Calculated properties

Task: estimate the DFT (PBEsol) result for the (100) surface of ZrAu (P4/nmm) (12.3 Å film).
Answer: surface energy σ 2.00 J/m^2

Q: What does DFT (PBEsol) give for the (0001) surface of MgNiO3 (#148) (9.0 Å slab)?
A: The electron affinity (EA) is 6.23 eV.